Computed values

According to PBEsol, ZrNiGe (space group P4/nmm) has a density of electronic states g(E) within roughly 0.2 eV on either side of the Fermi level of 0.519 states/eV per atom, an arithmetic mean of the Voigt and Reuss shear moduli of 84.31 GPa, an aggregate Young's modulus Y (VRH) of 215.0 GPa, an elastic constant C11 of 248.1 GPa, an elastic constant C12 of 97.86 GPa and an elastic constant C13 of 114.4 GPa.
According to HSE06, Ga2 Pd1 Pt1 Zr2(11-20) (space group P-6m2, hexagonal) (6.7 Å film) has a density of electronic states g(E) within roughly 0.2 eV on either side of the Fermi level of 0.617 states/eV per atom.
At the r2SCAN+D3(BJ) level, a sheet of HfZrSSe3 (space group Cm) (3 layers) shows a cleavage energy E_cl of 0.36 J m⁻².
According to PBEsol+D3(BJ), Mg1 Se2 (space group Pnnm, orthorhombic) has a calculated largest spacing between adjacent energy levels near the Fermi level of 0.966 eV and a calculated E_gap (HOMO-LUMO) of 0.966 eV.